DFT results

formula; space group; method; longitudinal sound speed of a polycrystal [km/s]; shear sound speed of a polycrystal [km/s]; Debye temperature from the elastic constants [K]
rhombohedral NaAl(CO3)2; R-3; r2SCAN, from the elastic constants; 7.17; 4.22; 603
rhombohedral BiMg2AlO6; R3; r2SCAN, from the elastic constants; 7.13; 4.07; 612
rhombohedral CoBO3; R-3c; r2SCAN+U, from the elastic constants; 9.57; 5.69; 934
TiFeCoAl; F-43m; PBEsol, from the elastic constants; 7.65; 4.52; 655